DFT results

(0001)-oriented HfZn₄P₄ surface (#164) | r²SCAN+rVV10 | work function: 4.55 eV